Calculated properties

compound; case; functional; remark; result
SiClI2(a) → SiI2(a) + Cl(a) on CoSi(100)-Co/Si; -; r2SCAN+rVV10//rev-vdW-DF2; "the same calculation in rev-vdW-DF2 missed its lab check; the slab's lower magnetic state isn't used"; forward barrier Ea,fwd, referenced to the adsorbed reactant 0.38 eV
InGaZnO4 quenched into the amorphous state at 3 K ps⁻¹; "O atom (neighbours Ga at 1.78 Å (which has 4 O), Zn at 1.92 Å (4 O), Zn at 1.95 Å (5 O); 2.55 Å from the defect) at an O vacancy holding one H (charge -1; as H on metal; the missing O was bonded to 2 In, 1 Ga and 1 Zn; nearest metals Zn at 1.7 Å, Ga at 1.7 Å, In at 2.0 Å, In at 2.3 Å and Zn at 3.2 Å)"; HSE06 on r2SCAN geometries; "such values missed their lab check; a learned potential made the glass; it may ionize in a larger cell; metals trap two of the electrons, and in HSE06 such forms are almost never as stable as charge +1"; "¹⁷O quadrupolar coupling constant C_Q -6.09 MHz; ηQ 0.67"
the reaction Al(EtCp)I* → Al(EtCp)* + I* on Al/Co-terminated CoAl(110); -; RPBE//rev-vdW-DF2; this method puts whole depositions too far uphill; ΔE of reaction with adsorbates at infinite separation -0.98 eV
aqueous equilibrium [BaCl(H2O)7]⁺ + H2O ⇌ [BaCl(OH)(H2O)7] + H⁺; -; ωB97M-V/C-PCM//B3LYP-D4 with no outer waters and a literature proton hydration energy; the same calculation in ωB97M-V/SMD missed its lab check; ionisation constant pKa at 25 °C 14.1
polar orthorhombic (Pca21) HfO2 with Ca on 3.12% of the cation sites and compensating vacancies on 1.56% of the O sites; (001) film at -1% biaxial strain, one quasi-random Hf31CaO63 cell, uniform polarization reversal through the tetragonal structure; DFT (PBEsol); "the same calculation in r2SCAN+rVV10 missed its lab check; real films switch at far lower fields"; "ideal coercive field from the steepest point of the switching energy profile, forward 14.0 MV/cm; intrinsic coercive field from the maximum slope of the switching path, backward 12.2 MV/cm"
amorphous WO3 slab with a surface OH density of 4.1 per nm², modeling the native oxide on tungsten; "reaction [C4H9O3P]H* + Ru(EtCp)2 → [C4H9O3P]Ru(EtCp)* + EtCpH (Ru(EtCp)2 = bis(ethylcyclopentadienyl)ruthenium) at a full inhibitor layer of butylphosphonic acid (bound by BuPO3H2 + OH* → PC4H10O3* + H2O; 1.4 per nm²), supercell area of 1.46 nm²"; r2SCAN+rVV10; "may be too low, as electrons probably enter the slab's coarsely sampled conduction band; one patch of a glass that a learned potential made"; "d(H–C) of the reacting pair at the TS 1.30 Å; d(Ru–O) of the reacting pair at the TS 2.11 Å; d(O–H) of the reacting pair at the TS 1.33 Å; shortest of 5 reacting Ru–C distances in the TS geometry 2.18 Å; longest reacting Ru–C distance at the TS (of 5) 3.04 Å"
second intermediate in the aqueous cleavage of the Hf-O bond of HfF3-OSi(OH)3 (a cluster model of a silicate of Hf) by F⁻; "3 further explicit waters, etchant at 1 mol/L, a path on which the metal first binds the new group; at this point: with the bond whole and a new group other than water on the metal"; B3LYP-D4/C-PCM; -; Hf–O_LG distance (LG: leaving group) 2.326 Å
adsorbed Mo(C6H6)2 on Mo(110) with preadsorbed O at 11.4 atoms/nm²; A = 1.75 nm²; rev-vdW-DF2; "this method missed its lab check on clean surfaces; includes a transfer of charge that depends on the cell, and is probably overstated; the layer has a lower arrangement that the search missed; it binds differently on the clean surface"; ΔE_ads relative to the clean surface (positive = weaker adsorption) 0.19 eV